Computed values

AsF2O2Y (space group P-4m2)
functional: r²SCAN
electron band mass: 0.71 m_e